{"compound": "hydroxylated monoclinic HfO2(001), with 7.6 bridging OH per nm²", "system": "surface Hf atom (bonded to 6 O, and to Cl of the adsorbate; 1.1 Å below the adsorbate-free surface's top heavy atom) beside intact adsorbed MoO2Cl2, coverage 0.95 per nm²", "method": "HSE06 ΔSCF on r²SCAN+rVV10 geometries", "remark": "its lab check passed, but had no case like this; its calibration, in a metal, may not carry over; less sure for a transition metal in a compound", "binding energy Eb of the hafnium 4f7/2 level with respect to the vacuum level of the surface without adsorbates (calibrated to one measured line) [eV]": 21.33}